Computed values

Calculations on an ordered monolayer of the carboxylic acid C19H38O2 (R-COOH → RCOO* + H*, R = octadecyl, H* on a surface anion) on pristine (110) surface of rutile TiO$_{2}$ (surface density 3.49 molecules per nm², 2 in each cell) with optB88-vdW on rev-vdW-DF2 geometries (remark: not checked against measurements; sensitive to the slab's thickness) yield a reaction energy per molecule relative to the uncoated surface and gas-phase molecules (negative = favorable) of -3.75 eV.
With r2SCAN, we obtain for an O atom (bonded to 1 In and 3 Zn; 2.75 Å from the defect) at interstitial H (charge -1; as a hydroxyl; nearest metals Zn at 2.3 Å, Zn at 2.4 Å, Zn at 2.4 Å, In at 2.7 Å and Zn at 2.8 Å) in amorphous In-Zn oxide (In:Zn = 1:3) (remark: such values missed their lab check; a learned potential made the glass; it may ionize in a larger cell; metals trap two of the electrons, and in HSE06 such forms are almost never as stable as charge +1; includes a lasting rearrangement of the glass) a ¹⁷O quadrupole coupling C_Q (eQV_zz/h) of -2.54 MHz and an asymmetry parameter η of the electric field gradient tensor of 0.04.
With B3LYP-D4/C-PCM, we obtain for the second transition state in the aqueous cleavage of the Si-O bond of Si(OH)3-OAl(OH)2(H2O) (a cluster model of a silicate of Al) by H3PO4 (3 further explicit waters, etchant at 1 mol/L, associative path; at this point: Si-O breaks) a silicon–oxygen separation along the bond to the leaving group of 2.288 Å and an imaginary-mode frequency ν$_{i}$ (magnitude) of 155 cm-1.
With r²SCAN with semicore states, we obtain for an In atom (bonded to 5 O at 2.08 to 2.16 Å) in amorphous InZnO_x (In/Zn = 5/1) (melt-quench model no. 3, without defects) (remark: such values missed their lab check, which had only other elements; a learned potential made the glass) a ¹¹⁵In nuclear quadrupole coupling constant (C_Q) of -265 MHz.
With rev-vdW-DF2, we obtain for MoO$_{2}$Cl$_{2}$(ads) on Cl-precovered Mo(321) with an Cl areal density of 7.2 × 10^14 cm⁻² (cell cross-section 1.11 nm^2) (remark: the layer rearranges into a higher form than its reference, and a lower one may exist) a shortest bond from adsorbate Mo to surface Mo of 2.52 Å, a minimum bond length from adsorbed-species chlorine to surface molybdenum of 2.46 Å, a minimum bond length from adsorbed-species oxygen to surface molybdenum of 2.03 Å, a maximum Mo-Cl bond length within the adsorbate of 2.48 Å and a maximum Mo-O bond length within the adsorbate of 2.09 Å.
Calculations on the band of the Si-Si stretch of SiH2 bonded to two Si (mixed with the Si-Si stretch of SiH3 bonded to Si; one mode per cell) at the reacting site after the step Si2H6(g) → Si2H5* + H* (at the two atoms of one dimer (bare Si and bare Si)) on otherwise H-covered Si(001)-2×1 (2.4 nm² cell) with r²SCAN+rVV10 (remark: the product may have lower forms) yield an average interatomic distance in the bonds that stretch of 2.351 Å, a Cartesian force constant of the bonded pair projected onto the bond axis of 8.4 eV/Å² and an assigned motion's contribution to the vibrational band of 49 %.
Calculations on one Ne atom in amorphous-phase MgAl$_{2}$O$_{4}$ (site of lowest insertion energy in one supercell, nearest atom of the unperturbed glass 2.49 Å from its center, tightest contact Ne–Mg 2.50 Å, thermal motion neglected) with r²SCAN+rVV10 (remark: a learned potential made the glass) yield a highest harmonic frequency from the guest-only partial Hessian of 200 cm-1, a harmonic wavenumber ν̃ of the 2nd highest guest mode in a rigid glass matrix of 120 cm-1 and a guest harm. vib. freq. (3rd highest, glass fixed) of 110 cm-1.
Calculations on Mn-doped layered hexagonal ZnO (16.7% of cation sites, layers held flat) (cell and ions relaxed to zero stress, single Zn$_{40}$Mn$_{8}$O$_{48}$ SQS cell) with r2SCAN (remark: not checked against measurements) yield a lattice constant a of 3.450 Å and a c-axis lattice constant of 4.473 Å.
With ωB97M-V//ωB97X-D3(BJ), we obtain for the gas-phase dissociation Cr(CO)5(NCMe)⁺ → Cr(CO)5⁺ + MeCN (NCMe: acetonitrile) (remark: not checked against measurements; far from the other functionals; the double hybrid and the other functionals disagree; a ground state's spin is unsure) an E$_{diss}$ at 0 K of 2.06 eV.
Calculations on H at the Σ27 (115)[1-10] symmetric tilt grain boundary in fcc Cu (1.0 solute atoms per nm²) with r2SCAN (remark: this method missed its lab check; may depend on the cell's size) yield a segregation energy at the most favorable segregation site, referenced to the lowest-energy bulk Cu site (negative means segregation is favorable) of -0.14 eV.
With r²SCAN+rVV10, we obtain for the band of the O-H stretch of OH bonded to Hf and Si (one mode per cell) at the reacting site after the step Hf-O-H* + GaMe3 → Hf-O-GaMe2* + CH4 (earlier: HfCl4 binds at O-H and loses Cl as HCl, then H2O replaces the grafted group's Cl with OH, releasing HCl (three times)) on α-cristobalite SiO2(101) with 4.9 single silanols per nm² (1.6 nm² cell) (remark: such values missed their lab check in r2SCAN+rVV10; the product may have lower forms) a band position (harmonic approximation) of 3647 cm-1, an anharmonic frequency (Morse estimate) of 3453 cm-1 and a ν̃_harm with H replaced by ²H of 2655 cm-1.
With ωB97M-V/SMD//B3LYP-D4, we obtain for the aqueous cleavage of the Ge-Si bond of GeH2(SiH3)-SiH3 (a cluster model of SiGe) by OH⁻ (6 further explicit waters, etchant at 1 mol/L, direct path with no adduct) (remark: this method missed its lab check; ωB97M-V's barriers for Ge and SiGe are far above those from measured etch rates) a ΔE‡_elec(gas) contribution to ΔG‡ (25 °C) of 23.2 kJ/mol, a solvation part of ΔG$_{act}$ (continuum model, T = 25 °C) of 54.4 kJ/mol, a zero-point component ΔE$_{ZPE}$ of the Gibbs activation energy at 25 °C of -5.8 kJ/mol, a thermal enthalpy component of the free energy barrier at 25 °C of 1.5 kJ/mol and a ΔG‡ − ΔH‡ at 25 °C (entropic term, −TΔS‡) of 47.7 kJ/mol.
With r²SCAN ΔSCF, we obtain for an O atom (neighbours In at 2.04 Å (which has 4 O), In at 2.05 Å (6 O), In at 2.10 Å (5 O)) in amorphous 3:1:1 indium-gallium-zinc oxide (melt-quench model no. 6, without defects) (remark: not checked against measurements; a learned potential made the glass) a XPS chemical shift ΔE$_{b}$ of the O 1s level relative to its mean in the defect-free film of 0.25 eV.
Calculations on a slab model of the orthorhombic Pca21 Hf$_{0.5}$Zr$_{0.5}$O$_{2}$ (010) surface (free-standing, 6 cation layers) (polar axis c, Hf and Zr in alternate planes, 2×1 cell, bare, doped with 2 Y for Hf and 1 O vacancy per 53 Å² cell, dopants in the outermost cation layer) with r²SCAN+rVV10 (remark: not checked against measurements; the k-mesh can miss a band edge) yield an ionisation energy at the face closer to the dopants of 6.41 eV, an ionization energy I of the face farther from the dopants of 8.08 eV, an electron affinity χ on the dopant side of 2.55 eV, an E$_{vac}$ − E$_{CBM}$ at the far surface of 4.21 eV and a computed VBM–CBM gap (counting any surface states) of 3.86 eV.
With rev-vdW-DF2, we obtain for the dissociation of adsorbed SiCl$_{4}$ into adsorbed SiCl$_{3}$ and Cl on the Br-covered, Si-terminated Mo$_{3}$Si(110) surface (7.4 Br nm⁻²) (cell cross-section 1.35 nm^2) (remark: this method missed its lab check on clean surfaces' barriers; the saddle has no imaginary mode on a rigid slab; the layer rearranges into a higher form than its reference, and a lower one may exist; a lower path may have been missed) a forward activation barrier from the adsorbed reactant of 2.48 eV and a TS energy vs. gas-phase reactant of 2.14 eV.
With PBEsol, we obtain for the band of the antisymmetric Hf-O stretch of OH bonded to two Hf (mixed with the symmetric Hf-O stretch of OH bonded to two Hf; bend of OH bonded to two Hf; 4 modes per cell) on hydroxylated monoclinic HfO2(001), with 7.6 bridging OH per nm² (1.1 nm² cell) an average interatomic distance in the bonds that stretch of 2.148 Å.